| compound | space group | functional | remark | ΔE$_{f}$ [eV per atom] |
|---|---|---|---|---|
| Ca$_{2}$SiTe$_{4}$ | I$\bar{4}$2m, No. 121 | rev-vdW-DF2 | doubtful: it includes the strain energy of another functional's geometry | -0.75 |
| TiV6Ga | Amm2 | r2SCAN+SOC | - | -0.10 |
| BaSrZn$_{2}$SiGa | P3m1, No. 156 | vdW-DF2 | - | -0.44 |
| Co$_{2}$RhNi$_{3}$Cd$_{6}$ | Immm, No. 71 | r2SCAN meta-GGA | - | 0.14 |
| ZnRhIn2 | P4/mmm | optB86b-vdW | doubtful: it includes the strain energy of another functional's geometry | -0.07 |
| MnInSi | Pmmm | DFT (PBEsol) | - | 0.14 |
| Ag$_{2}$CdPbS$_{2}$Se$_{2}$ | Fmm2, No. 42 | SevenNet-l3i5 (machine-learned potential) | - | -0.25 |
| Zr2Co2NiIr | C2/m | optB86b-vdW | doubtful: it includes the strain energy of another functional's geometry | -0.52 |
| SrAg$_{3}$Ga | I4mm, No. 107 | r2SCAN-L | - | -0.22 |
| CuAu-ordered copper aluminum disulfide | - | r2SCAN meta-GGA | - | -0.97 |
| IrRuCuAl | F$\bar{4}$3m, No. 216 | RPA@r2SCAN | - | -0.22 |
| Sr$_{2}$CaMg$_{3}$ | P4/mmm, No. 123 | BLYP | - | -0.14 |